* Y-Ni-Zn compound YNiZn (space group Pnma): r²SCAN shear elastic modulus 31.3 GPa, Young modulus 84.6 GPa, Poisson ratio 0.35, density 6.72 g/cm3, bulk modulus 94.5 GPa, universal elastic anisotropy index 0.99
* K4ReO5 (potassium rhenium oxide) (space group I4): r²SCAN electric field gradient Vzz at K -3.27 ×10²¹ V/m², K-site field-gradient asymmetry parameter 0.50, magnitude of e²qQ/h at the K site 4.76 MHz, K NQR frequency ν_NQR (highest line) 2.48 MHz, electric field gradient Vzz at Re 70.7 ×10²¹ V/m², Re-site field-gradient asymmetry parameter 0.00